Formula; Symmetry; Theory; Result
Fr2H4Mg; I4/mmm, no. 139; r²SCAN shifted to the HSE06 gap; "onset of direct absorption at 1 per μm 3.94 eV; theoretical onset above band gap 0.27 eV; onset of direct absorption at 10 per μm 4.50 eV; direct absorption at 589 nm 0.00 per μm; efficiency of an ideal solar cell 0.5 μm thick by direct absorption 0.1 %"
FeMoO6Sb; P4_2nm, no. 102; DFT-HSE06; theoretical least direct gap 1.33 eV
LaYNi4Sn2; P-6m2; DFT-r2SCAN; "shear modulus 37.9 GPa; Young's modulus 98.5 GPa; Poisson ratio 0.30; density 7.71 g/cm³; hydrostatic bulk modulus 71.9 GPa; universal anisotropy index 0.66"
SrCu5In; I-4m2; DFT-r2SCAN; "interband ε2 (0.5 eV) 113; interband ε2 (0.75 eV) 57; interband ε2 (1 eV) 34; interband ε2 (1.25 eV) 29; interband ε2 (1.5 eV) 28; interband ε2 (2 eV) 9.8"